DFT results

VS3 (#11) was studied in r2SCAN, where its largest atomic moment equals 1.09 μB, its magnetisation equals 0.00 T and its lead of parallel spins over the best other order equals -33 meV per magnetic atom.